First-principles data

vacancy-ordered double perovskite Rb2SeBr6
functional: r2SCAN
cell volume per atom: 33 Å³/atom

YZr2Al4 [I4/mmm]
functional: LDA
electronic density of states near the Fermi level (within about 0.2 eV): 0.990 states/eV per atom

Na2Li2MoO4 [C2/m]
functional: N12
electronic density of states near the Fermi level (within about 0.2 eV): 0.388 states/eV per atom
electron spin polarization in an energy window around E_F: 89.90 %
largest local magnetic moment (spin contribution): 1.591 μB

C16H28N2O2Zn [C2]
functional: RS-DDH
remark: doubtful: the k-mesh, or the interpolation on it, may be too coarse
calculated E_gap: 6.1 eV

CdN3 [P21/c], at 4 GPa
functional: HSE06+D3
calculated lowest direct band-gap energy E_dir: 1.400 eV

Cd3Hg3Se5Te [P3m1]
functional: PBEsol
cell volume per atom: 30 Å³/atom

GeF4 [C2/c], +2% biaxial strain in the (010) plane
functional: HSE06+D3
unit cell dimension a: 9.377 angstrom
unit-cell edge length b: 4.424 angstrom
c lattice constant: 8.715 angstrom
crystallographic density D_x: 3.064 g cm⁻³
average nearest-neighbour interatomic distance: 1.690 angstrom
minimum first-shell coordination distance d_min of F: 1.690 angstrom
expt.: unstrained GeF4 (I-43m): density = 3.148 g/cm³ (solid)

CsK2NiF6 [P-1]
functional: PBE+U
calculated band gap on the k-point mesh, which may exceed the true gap (0 if below 0.1 eV): 1.19 eV

BePb5S4Te2 [P3m1]
functional: r2SCAN
harmonic average of the effective mass of holes over crystal directions: 1.669 m₀

HfZr3STe7 [P3m1], at 4.5 GPa
functional: HSE06+D3(BJ)
electronic density of states near the Fermi level (within about 0.4 eV): 0.214 states/eV per atom

EuSrTi2O6 [I-42m]
functional: OFR2
calculated E_gap: 0.0 eV

LaAgSe [P4/nmm]
functional: PBEsol
cell volume per atom: 27 Å³/atom